Calculated properties

Compound	Symmetry	Theory	Remark	DFT-r2SCAN reaction barrier for H₂O dissociation starting from the free molecule and clean surface [eV]
orthorhombic NbRuB(0 1 0) surface	Cmcm	r²SCAN	on (010), with the saddle 0.26 eV below the gas	0.00
tetragonal Ti₅GaSb₂(1 0 0) surface	I4/mcm	r²SCAN	on (100), with the saddle 1.07 eV below the gas	0.00